r2SCAN+rVV10 run on Pu2ScK3S6 (space group C2/m) finished: magnitude of the Pu spin magnetic moment with spin-orbit coupling = 4.53 μ_B
r2SCAN+rVV10 run on AlInMnTe4 (space group I-4) finished: magnitude of the Mn spin magnetic moment with spin-orbit coupling = 4.37 μ_B
r2SCAN run on CuThSi (space group P-6m2) finished: magnitude of the Th spin magnetic moment with spin-orbit coupling = 0.14 μ_B, total spin magnetization with SOC = 0.48 μB per formula unit
r2SCAN+U run on NpLaSr2O6 (space group P21/c) finished: magnitude of the Np spin magnetic moment with spin-orbit coupling = 1.71 μ_B
r2SCAN run on Os7U4Ge6 (space group Im-3m) finished: magnitude of the U spin magnetic moment with spin-orbit coupling = 1.54 μ_B, magnitude of the Os spin magnetic moment with spin-orbit coupling = 0.17 μ_B, total spin magnetization with SOC = 6.18 μB per formula unit
r2SCAN run on Ti3Ni2IrAl3 (space group P-62m) finished: magnitude of the Ti spin magnetic moment with spin-orbit coupling = 0.28 μ_B, magnitude of the Ni spin magnetic moment with spin-orbit coupling = 0.26 μ_B, total spin magnetization with SOC = 1.68 μB per formula unit
r2SCAN run on Ir2VTe6 (space group C2/m) finished: magnitude of the V spin magnetic moment with spin-orbit coupling = 2.12 μ_B
r2SCAN run on TiTaIn2 (space group P4/mmm) finished: magnitude of the Ti spin magnetic moment with spin-orbit coupling = 0.78 μ_B, magnitude of the Ta spin magnetic moment with spin-orbit coupling = 0.17 μ_B
r2SCAN+rVV10 run on Ti2UNa2Te6 (space group C2/m) finished: magnitude of the U spin magnetic moment with spin-orbit coupling = 2.11 μ_B, magnitude of the Ti spin magnetic moment with spin-orbit coupling = 0.94 μ_B, total spin magnetization with SOC = 3.93 μB per formula unit
r2SCAN run on CmZnSbO (space group P4/nmm) finished: Cm-site μ_spin magnitude (incl. SO coupling) = 6.20 μ_B
r2SCAN+rVV10 run on Na2PuZr2Te6 (space group C2/m) finished: magnitude of the Pu spin magnetic moment with spin-orbit coupling = 4.86 μ_B, magnitude of the Zr spin magnetic moment with spin-orbit coupling = 0.25 μ_B
r2SCAN+U run on PbNiSe2O8 (space group R-3) finished: magnitude of the Ni spin magnetic moment with spin-orbit coupling = 1.73 μ_B, total spin magnetization with SOC = 2.00 μB per formula unit
r2SCAN run on IrCu2Ba2O6 (space group R-3m) finished: magnitude of the Ir spin magnetic moment with spin-orbit coupling = 0.62 μ_B
r2SCAN run on TaCoRbS3 (space group P21/m) finished: magnitude of the Co spin magnetic moment with spin-orbit coupling = 1.48 μ_B, magnitude of the Ta spin magnetic moment with spin-orbit coupling = 0.20 μ_B, total spin magnetization with SOC = 1.18 μB per formula unit
r2SCAN run on PtCo4 (space group I4/m) finished: magnitude of the Co spin magnetic moment with spin-orbit coupling = 2.03 μ_B, magnitude of the Pt spin magnetic moment with spin-orbit coupling = 0.39 μ_B, total spin magnetization with SOC = 8.00 μB per formula unit
r2SCAN run on NpLi2N2 (space group P-3m1) finished: magnitude of the Np spin magnetic moment with spin-orbit coupling = 2.55 μ_B
r2SCAN run on SbP4O12 (space group P21) finished: magnitude of the Sb spin magnetic moment with spin-orbit coupling = 0.16 μ_B
r2SCAN+rVV10 run on NpUBr6 (space group C2/m) finished: magnitude of the U spin magnetic moment with spin-orbit coupling = 2.64 μ_B, magnitude of the Np spin magnetic moment with spin-orbit coupling = 3.62 μ_B
r2SCAN run on Ac3Cu2RhO9 (space group C2/m) finished: magnitude of the Cu spin magnetic moment with spin-orbit coupling = 0.62 μ_B, magnitude of the Rh spin magnetic moment with spin-orbit coupling = 0.59 μ_B
r2SCAN+U+rVV10 run on TlGeVI6 (space group P312) finished: magnitude of the V spin magnetic moment with spin-orbit coupling = 2.48 μ_B
r2SCAN+U run on Ce3PuO8 (space group R-3m) finished: magnitude of the Pu spin magnetic moment with spin-orbit coupling = 3.49 μ_B, total spin magnetization with SOC = 3.85 μB per formula unit
r2SCAN run on TcPaO5 (space group C2/c) finished: magnitude of the Tc spin magnetic moment with spin-orbit coupling = 1.09 μ_B, total spin magnetization with SOC = 1.99 μB per formula unit
r2SCAN+U run on UMnMgO6 (space group P42nm) finished: magnitude of the Mn spin magnetic moment with spin-orbit coupling = 2.63 μ_B, total spin magnetization with SOC = 3.00 μB per formula unit
r2SCAN run on TaCe2S6 (space group P21/c) finished: magnitude of the Ce spin magnetic moment with spin-orbit coupling = 0.56 μ_B, total spin magnetization with SOC = 0.97 μB per formula unit